First-principles data

ordered W0.5Mo0.5Ge2 (space group Cmmm, #65) was studied in r²SCAN, where its lattice constant a equals 4.696 Å, its lattice constant b equals 8.184 Å, its lattice constant c equals 4.698 Å, its density equals 10.49 g/cm³, its mean distance to the nearest neighbour equals 2.666 Å and its shortest distance between two atoms equals 2.648 Å.
The Ir_In defect in wurtzite indium monoantimonide (12.5% Ir) was studied in r²SCAN, where its lattice constant a equals 4.572 Å, its lattice constant c equals 7.514 Å, its mean distance from the doped site to its 4 nearest neighbours equals 2.550 Å and its change in volume per atom equals -3.227 %.
Within r²SCAN, the Bi_P defect in AsBeGeP (space group I212121, #24) (1 in 16) is found to have a lattice constant a of 5.310 Å, a lattice constant b of 5.325 Å, a lattice constant c of 10.68 Å, a mean distance from the doped site to its 4 nearest neighbours of 2.540 Å and a change in volume per atom of 1.532 %.
Au substituting for Ni (site 6 of 6) in Ni6Cu7Al (space group Amm2) (8.33% Au) was studied in PBEsol, where its lattice constant a equals 4.132 Å, its lattice constant b equals 2.553 Å, its lattice constant c equals 29.98 Å, its mean distance from the doped site to its 12 nearest neighbours equals 2.566 Å and its change in volume per atom equals 2.518 %.
CrRh2 (space group I4/mmm) was studied in r²SCAN, where its lattice constant a equals 2.663 Å, its lattice constant c equals 10.99 Å, its density equals 10.98 g/cm³, its mean distance to the nearest neighbour equals 2.550 Å and its shortest distance between two atoms equals 2.550 Å.
Within r²SCAN, Hf2Mo2C3Si (space group P3m1) is found to have a lattice constant a of 3.192 Å and a lattice constant c of 22.93 Å.
Within r²SCAN, Hg2Zn2S3Te (space group P3m1) is found to have a lattice constant a of 4.080 Å, a lattice constant c of 13.73 Å, a density of 6.341 g/cm³, a mean distance to the nearest neighbour of 2.457 Å and a shortest distance between two atoms of 2.318 Å.
Ga3N2P (space group Cm, #8) was studied in r²SCAN, where its lattice constant a equals 12.71 Å, its lattice constant b equals 3.402 Å and its lattice constant c equals 8.026 Å.
Within r²SCAN, Sn substituting for Al (site 2 of 2) in In4Al2P3As3 (space group R3) (1 in 4) is found to have a lattice constant a of 7.232 Å, a lattice constant c of 20.48 Å, a mean distance from the doped site to its 4 nearest neighbours of 2.679 Å and a change in volume per atom of 2.715 %.
Within r²SCAN, the Zn_S defect in InS (indium(II) sulfide) (space group Pnnm, #58) (1 in 16) is found to have a lattice constant a of 3.948 Å, a lattice constant b of 11.61 Å, a lattice constant c of 3.943 Å, a mean distance from the doped site to its 3 nearest neighbours of 2.749 Å and a change in volume per atom of -9.002 %.
Within PBEsol, a thin (110)-oriented layer of CrIr4 (about 8 Å thick ({210} on the underlying cubic axes)) is found to have a lattice constant a of 3.772 Å, a lattice constant b of 8.465 Å, a mean distance to the nearest neighbour of 2.546 Å and a height between the outermost atoms of 7.240 Å.
BiC2GeTi4 (space group P-6m2, #187) was studied in r²SCAN, where its lattice constant a equals 3.188 Å and its lattice constant c equals 13.30 Å.